Calculated properties

At the HSE12 level, the (100) surface of YTiGe (I4/mmm, No. 139) (slab thickness = 6.0 Å) shows a magnetic moment of 0.55 μ_B/atom.
According to r²SCAN, MnAl (Pm-3m, No. 221) has a mean density of states in a window of roughly ±0.4 eV centred on E_F of 0.506 states/eV per atom, a spin polarization near the Fermi level of -42.15 % and a largest on-site spin moment of 3.368 μ_B. In the lab, MnAl (τ, P4/mmm) shows an ordered moment of 1.94 μB (for Mn).
At the r²SCAN level, the (101) surface of Y5Pd4In (P4/mmm, No. 123) (slab thickness = 13.7 Å) shows an electron work function of 3.67 eV.
At the DD-r2SCANH level, the Bi_S defect (site 2 of 2) in 4H-ZnS (P6_3mc, No. 186) (on 1 of 16 sublattice sites) (remark: doubtful) shows a calculated maximum gap around the Fermi energy of 1.508 eV, a total spin magnetic moment of the cell of 0.000 μ_B and a largest on-site spin moment of 0.000 μ_B. As measured, undoped ZnS (4H, P63mc) has a band gap of 3.85 eV.
According to HSE, HfNiP (P6_3/mmc, No. 194) has a calculated E_gap of 0.00 eV.
At the GGA-PBEsol level, Zr substituting for Ti (7-fold site) in Ti5Se4 (I4/m) (1 in 15) shows a substitutional energy of 0.05 eV.
According to optB88-vdW, a 2D slab of AsSe2 (C2/m, No. 12) (2L) has an average electron effective mass of 0.24 m_0.
At the HISS level, the (110) surface of CdSn4Se5 (I4/m, No. 87) (slab thickness = 13.2 Å) shows an EA of 3.58 eV.
According to HISS, the (001) surface of MgSnGe2O6 (C2/c, No. 15) (slab thickness = 8.0 Å) has an EA of 3.17 eV.
At the optB88-vdW level, a 2D slab of GeSSe (Pmm2, No. 25) (1 layer thick) (remark: doubtful) shows an EA of 4.23 eV.
At the GGA-PBEsol level, Hf4ZnAlN2 (P-6m2, No. 187) shows a C33 of 257.6 GPa, a C44 of 114.7 GPa, a VRH Poisson's ratio of 0.229, a longitudinal wave speed c_L in a polycrystal of 5.166 km/s, a transverse acoustic velocity v_T in polycrystalline form of 3.062 km/s and a θ_D from the mean sound velocity of 406.5 K.
According to GAM, the (110) surface of Hf2AgCu (P4mm, No. 99) (slab thickness = 11.7 Å) (remark: doubtful: it includes the strain energy of another functional's geometry) has a surface energy γ of 1.94 J/m^2.
At the HSE level, Mg6In2N (Fm-3m, No. 225) (remark: doubtful: it includes the strain energy of another functional's geometry) shows a formation energy per atom of -0.24 eV atom⁻¹.
According to optB88-vdW, GaAl2PAs2 (Immm, No. 71) (remark: doubtful: it includes the strain energy of another functional's geometry) has a formation energy per atom of -0.21 eV atom⁻¹.
At the PET-OMAD-S (machine-learned potential) level, the (100) surface of InAl4PSb4 (I-4, No. 82) (slab thickness = 14.4 Å) shows a surface energy γ of 0.89 J/m^2.
According to GGA-PBEsol, RbKBa4Bi2O10 (C2/m, No. 12) has a bulk modulus of 75 GPa.